DFT results

With G0W0 with the Bethe-Salpeter equation (from r2SCAN), we obtain for inverse perovskite LiBaH3 an energy of the lowest direct exciton by G0W0 and the Bethe-Salpeter equation of 4.45 eV and a theoretical binding energy of the exciton that the optical gap counts of 0.19 eV. Calculations on K4NaNb3O10 in No. 8 with at 0 K, r2SCAN yield a largest clamped Pockels coefficient r of 14.89 pm/V, a largest clamped n³r of 88.8 pm/V and a clamped n³r over the permittivity along the field in the best direction of 3.44 pm/V. With r2SCAN+rVV10, we obtain for B2SO6 in No. 5 a density of 2.52 g/cm³, an energy above competing phases of 29 meV/atom and a cohesive energy of 5.62 eV/atom. With r2SCAN meta-GGA, we obtain for PtSnSe in No. 29 a volume of 21 Å³ per atom.